[DFT (r2SCAN)] TaW7 (Im-3m), dilute La solute (remark: it replaces Ta): heat of solution at saturation = 4.54 eV, change of volume = 5.9 Å³ per solute atom